AsBaFMg [P4/nmm, No. 129], (100) face, slab thickness = 10.9 Å
functional: HSE06
ionization potential: 4.1 eV

LaO6PbSb [P312, No. 149], (11-20) face, slab thickness = 5.5 Å
functional: r2SCAN
ionization potential: 7.1 eV

HfMg3N6Ti2 [C2/m, No. 12], (010) face, slab thickness = 9.2 Å
functional: HSEsol
ionization potential: 5.0 eV

BrClO2Sc2, two-dimensional structure
functional: r2SCAN
remark: doubtful
ionization potential: 7.7 eV

Rb2VCl3F [Immm], (100) surface, 6.3 Å film
functional: HISS
remark: not the ground state
ionization potential: 4.7 eV

LuHOSe [P21/m], (010) surface, 3.9 Å film
functional: AM05
ionization potential: 4.7 eV

ordered PbS0.5Te0.5 [C2/m, No. 12], (001) face, slab thickness = 21.5 Å
functional: HSE06
ionization potential: 4.3 eV

Al4As3InSb2 [C2, No. 5], (100) face, slab thickness = 4.7 Å
functional: MVS
ionization potential: 5.1 eV

AgBaFSe [P4/nmm, No. 129], (100) face, slab thickness = 6.5 Å
functional: HSE06
ionization potential: 4.0 eV

CaTiF6 [C2/m], (100) surface, 12.3 Å film
functional: PBEsol
ionization potential: 9.2 eV

RhGaSe3, neutral Ga vacancy in a sheet, 20-atom cell
functional: SCAN
ionization potential: 5.7 eV

CaCl6Mn, two-dimensional structure
functional: HISS
ionization potential: 9.3 eV

ordered Rb0.5Li0.5Cl [P4/nmm, No. 129], (100) face, slab thickness = 4.7 Å
functional: r²SCAN+rVV10
ionization potential: 6.9 eV

CdInLiSe3 [Cm, No. 8], (010) face, slab thickness = 4.2 Å
functional: PBEsol
ionization potential: 6.0 eV

Mo3S2Se8W2 [Cm, No. 8], two-dimensional structure, layer count 2
functional: r²SCAN+D3(BJ)
remark: doubtful
ionization potential: 5.3 eV

ordered GaTe0.5S0.5, two-dimensional structure
functional: GAM
ionization potential: 5.4 eV

fluorite NpO2, (311) face, slab thickness = 8.0 Å
functional: r2SCAN
remark: doubtful: the cell isn't fully relaxed
ionization potential: 3.5 eV

ordered Mg0.5Cd0.5S [Pna2_1, No. 33], (010) face, slab thickness = 8.1 Å
functional: PBEsol
ionization potential: 6.4 eV

Cd2S3Se2Zn3 [Imm2, No. 44], (100) face, slab thickness = 4.0 Å
functional: r2SCAN
ionization potential: 6.0 eV

CdNaO2Rb [C2/c, No. 15], (001) face, slab thickness = 7.2 Å
functional: r2SCAN
ionization potential: 3.8 eV

CoC4N2H4Cl2 [Cmmm, No. 65], two-dimensional structure, layer count 2
functional: HISS
ionization potential: 7.0 eV

AgCs2CuO4 [Amm2, No. 38], (010) face, slab thickness = 13.0 Å
functional: r2SCAN
ionization potential: 3.8 eV

Ga4In2SeTe5, two-dimensional structure
functional: HSEsol
remark: doubtful
ionization potential: 5.6 eV

SbS2 [C2/m], sheet, 1 layer
functional: HSE06+D3
ionization potential: 5.8 eV

SrAgP [P63/mmc], (11-20) surface, 8.7 Å film
functional: HISS
ionization potential: 3.9 eV

I2Se2Zr, hafnium substituting for zirconium in a sheet, dopant: Hf, 25%
functional: HSE06
ionization potential: 6.4 eV

AuInTe2 [P2_1, No. 4], (100) face, slab thickness = 20.5 Å
functional: PBEsol
ionization potential: 5.1 eV

Rb2PdH4 [P42/mnm], (100) surface, 14.5 Å film
functional: WC
ionization potential: 4.4 eV

KRhTe2 [P-3m1, No. 164], (10-10) face, slab thickness = 10.6 Å
functional: PBEsol
ionization potential: 3.9 eV

HgNa4P2 [R-3m, No. 166], (11-20) face, slab thickness = 5.0 Å
functional: PBEsol
ionization potential: 3.0 eV

BaCaLi2P2 [P-3m1, No. 164], (11-20) face, slab thickness = 4.4 Å
functional: SCAN+rVV10
ionization potential: 3.1 eV

CeTi2O6 [P-31m], (11-20) surface, 5.1 Å film
functional: r²SCAN+rVV10
ionization potential: 7.2 eV